Simulation summary

scalar-relativistic Hartree-Fock gives an isolated neutral He–Te atom pair (lowest electronic state found, relative to the separated-atom limit) (remark: not checked against measurements) a V(r = 0.35 Å) of 626.5 eV, a V(r = 0.4 Å) of 446.8 eV, a V(r = 0.45 Å) of 329.2 eV, a V(r = 0.5 Å) of 249.6 eV, a V(r = 0.6 Å) of 152.1 eV and a V(r = 0.7 Å) of 95.21 eV.
scalar-relativistic MP2 gives an isolated pair of neutral Ti and Cu atoms (lowest electronic state found, relative to the separate atoms) (remark: not checked against measurements) a V(r = 0.2 Å) of 11660.8 eV, a V(r = 0.25 Å) of 7083.4 eV, a V(r = 0.3 Å) of 4554.0 eV, a V(r = 0.35 Å) of 3092.0 eV, a V(r = 0.4 Å) of 2198.8 eV and a V(r = 0.45 Å) of 1588.3 eV.
scalar-relativistic r2SCAN predicts that an isolated neutral B–Zr atom pair (lowest electronic state found, relative to the separated-atom limit) (remark: not checked against measurements) has a V(r = 0.4 Å) of 848.3 eV, a V(r = 0.45 Å) of 614.0 eV, a V(r = 0.5 Å) of 455.3 eV and a V(r = 0.6 Å) of 265.8 eV.
scalar-relativistic LDA predicts that an isolated neutral Kr–Re atom pair (lowest electronic state found, relative to the separated-atom limit) (remark: not checked against measurements; lacks spin-orbit coupling, which matters here) has a V(r = 1.1 Å) of 140.6 eV, a V(r = 1.2 Å) of 90.78 eV, a V(r = 1.3 Å) of 59.44 eV, a V(r = 1.4 Å) of 39.26 eV, a V(r = 1.5 Å) of 25.78 eV and a V(r = 1.6 Å) of 16.98 eV.
scalar-relativistic LDA predicts that an isolated neutral Y–Zr atom pair (lowest electronic state found, relative to the separated-atom limit) (remark: not checked against measurements) has a V(r = 2.2 Å) of -3.007 eV and a V(r = 2.4 Å) of -3.211 eV.
scalar-relativistic MP2 predicts that an isolated neutral Kr–Hf atom pair (lowest electronic state found, relative to the separated-atom limit) (remark: not checked against measurements; lacks spin-orbit coupling, which matters here) has a V(r = 1.1 Å) of 141.0 eV, a V(r = 1.2 Å) of 94.29 eV, a V(r = 1.3 Å) of 63.32 eV, a V(r = 1.4 Å) of 43.14 eV, a V(r = 1.5 Å) of 29.69 eV and a V(r = 1.6 Å) of 20.66 eV.
scalar-relativistic LDA gives an isolated pair of neutral Ni and La atoms (lowest electronic state found, relative to the separate atoms) (remark: not checked against measurements) a V(r = 0.3 Å) of 9433.0 eV, a V(r = 0.35 Å) of 6326.8 eV, a V(r = 0.4 Å) of 4419.3 eV, a V(r = 0.45 Å) of 3098.6 eV, a V(r = 0.5 Å) of 2206.1 eV and a V(r = 0.6 Å) of 1202.0 eV.
scalar-relativistic r2SCAN predicts that an isolated neutral Cu–Cu atom pair (lowest electronic state found, relative to the separated-atom limit) (remark: not checked against measurements) has a V(r = 0.25 Å) of 8795.7 eV, a V(r = 0.3 Å) of 5707.0 eV, a V(r = 0.35 Å) of 3906.7 eV, a V(r = 0.4 Å) of 2627.0 eV, a V(r = 0.45 Å) of 1800.8 eV and a V(r = 0.5 Å) of 1269.7 eV.
scalar-relativistic MP2 gives an isolated pair of neutral P and Fe atoms (lowest electronic state found, relative to the separate atoms) (remark: not checked against measurements) a V(r = 0.2 Å) of 7478.6 eV, a V(r = 0.25 Å) of 4766.2 eV, a V(r = 0.3 Å) of 3114.8 eV, a V(r = 0.35 Å) of 2110.9 eV, a V(r = 0.4 Å) of 1480.2 eV and a V(r = 0.45 Å) of 1064.0 eV.
scalar-relativistic r2SCAN predicts that an isolated pair of neutral Be and Br atoms (lowest electronic state found, relative to the separate atoms) (remark: not checked against measurements) has a V(r = 1.4 Å) of 1.883 eV, a V(r = 1.5 Å) of -0.633 eV and a V(r = 1.6 Å) of -2.206 eV.
scalar-relativistic MP2 predicts that an isolated pair of neutral Al and I atoms (lowest electronic state found, relative to the separate atoms) (remark: not checked against measurements) has a V(r = 2.2 Å) of -3.401 eV.
scalar-relativistic MP2 gives an isolated neutral Ga–Ge atom pair (lowest electronic state found, relative to the separated-atom limit) (remark: not checked against measurements) a V(r = 0.7 Å) of 507.4 eV, a V(r = 0.8 Å) of 296.6 eV, a V(r = 0.9 Å) of 170.6 eV, a V(r = 1 Å) of 101.8 eV, a V(r = 1.1 Å) of 62.50 eV and a V(r = 1.2 Å) of 39.16 eV.
scalar-relativistic LDA gives an isolated neutral Mo–Tl atom pair (lowest electronic state found, relative to the separated-atom limit) (remark: not checked against measurements; lacks spin-orbit coupling, which matters here) a V(r = 1.8 Å) of 9.076 eV, a V(r = 2 Å) of 3.058 eV, a V(r = 2.2 Å) of 0.137 eV, a V(r = 2.4 Å) of -1.014 eV and a V(r = 2.6 Å) of -1.604 eV.
scalar-relativistic LDA gives an isolated neutral Sc–Ru atom pair (lowest electronic state found, relative to the separated-atom limit) (remark: not checked against measurements) a V(r = 0.6 Å) of 899.5 eV, a V(r = 0.7 Å) of 518.4 eV, a V(r = 0.8 Å) of 292.8 eV, a V(r = 0.9 Å) of 167.7 eV, a V(r = 1 Å) of 97.11 eV and a V(r = 1.1 Å) of 55.49 eV.
scalar-relativistic Hartree-Fock predicts that an isolated pair of neutral Mg and Ti atoms (lowest electronic state found, relative to the separate atoms) (remark: not checked against measurements) has a V(r = 0.15 Å) of 9360.8 eV, a V(r = 0.2 Å) of 5359.4 eV, a V(r = 0.25 Å) of 3364.9 eV, a V(r = 0.3 Å) of 2285.1 eV, a V(r = 0.35 Å) of 1632.2 eV and a V(r = 0.4 Å) of 1148.3 eV.
scalar-relativistic r2SCAN gives an isolated neutral Be–Zn atom pair (lowest electronic state found, relative to the separated-atom limit) (remark: not checked against measurements) a V(r = 0.35 Å) of 681.8 eV, a V(r = 0.4 Å) of 491.6 eV, a V(r = 0.45 Å) of 364.1 eV, a V(r = 0.5 Å) of 272.8 eV, a V(r = 0.6 Å) of 154.9 eV and a V(r = 0.7 Å) of 90.28 eV.
scalar-relativistic r2SCAN gives an isolated neutral Sr–Ta atom pair (lowest electronic state found, relative to the separated-atom limit) (remark: not checked against measurements; lacks spin-orbit coupling, which matters here) a V(r = 1.1 Å) of 144.0 eV, a V(r = 1.2 Å) of 93.80 eV, a V(r = 1.3 Å) of 61.50 eV, a V(r = 1.4 Å) of 40.62 eV, a V(r = 1.5 Å) of 26.81 eV and a V(r = 1.6 Å) of 17.48 eV.
scalar-relativistic ωB97M-V gives an isolated pair of neutral Rb and Pt atoms (lowest electronic state found, relative to the separate atoms) (remark: not checked against measurements; lacks spin-orbit coupling, which matters here) a V(r = 1.8 Å) of 4.013 eV, a V(r = 2 Å) of 0.267 eV and a V(r = 2.2 Å) of -1.141 eV.
scalar-relativistic r2SCAN predicts that an isolated neutral I–Ta atom pair (lowest electronic state found, relative to the separated-atom limit) (remark: not checked against measurements) has a V(r = 0.4 Å) of 8369.7 eV, a V(r = 0.45 Å) of 5775.6 eV, a V(r = 0.5 Å) of 4119.1 eV, a V(r = 0.6 Å) of 2250.2 eV, a V(r = 0.7 Å) of 1285.7 eV and a V(r = 0.8 Å) of 760.6 eV.
scalar-relativistic CCSD(T) gives an isolated neutral Be–K atom pair (lowest electronic state found, relative to the separated-atom limit) (remark: not checked against measurements) a V(r = 1.3 Å) of 11.03 eV, a V(r = 1.4 Å) of 8.403 eV, a V(r = 1.5 Å) of 6.619 eV, a V(r = 1.6 Å) of 5.331 eV, a V(r = 1.8 Å) of 3.544 eV and a V(r = 2 Å) of 2.312 eV.
scalar-relativistic ωB97M-V gives an isolated neutral O–Mn atom pair (lowest electronic state found, relative to the separated-atom limit) (remark: not checked against measurements) a V(r = 0.4 Å) of 833.2 eV, a V(r = 0.45 Å) of 598.2 eV, a V(r = 0.5 Å) of 424.6 eV, a V(r = 0.6 Å) of 215.8 eV, a V(r = 0.7 Å) of 114.3 eV and a V(r = 0.8 Å) of 63.10 eV.
scalar-relativistic Hartree-Fock gives an isolated neutral Sn–Ba atom pair (lowest electronic state found, relative to the separated-atom limit) (remark: not checked against measurements) a V(r = 0.35 Å) of 9992.1 eV, a V(r = 0.4 Å) of 7002.4 eV, a V(r = 0.45 Å) of 5031.4 eV, a V(r = 0.5 Å) of 3711.8 eV, a V(r = 0.6 Å) of 2073.0 eV and a V(r = 0.7 Å) of 1240.2 eV.
scalar-relativistic CCSD(T) gives an isolated neutral P–Sb atom pair (lowest electronic state found, relative to the separated-atom limit) (remark: not checked against measurements) a V(r = 1.3 Å) of 37.02 eV, a V(r = 1.4 Å) of 23.67 eV, a V(r = 1.5 Å) of 14.21 eV, a V(r = 1.6 Å) of 7.607 eV, a V(r = 1.8 Å) of 0.190 eV and a V(r = 2 Å) of -2.703 eV.
scalar-relativistic PBE0 predicts that an isolated pair of neutral Kr and Mo atoms (lowest electronic state found, relative to the separate atoms) (remark: not checked against measurements) has a V(r = 1.3 Å) of 58.06 eV, a V(r = 1.4 Å) of 39.21 eV, a V(r = 1.5 Å) of 26.63 eV, a V(r = 1.6 Å) of 18.17 eV, a V(r = 1.8 Å) of 8.626 eV and a V(r = 2 Å) of 4.373 eV.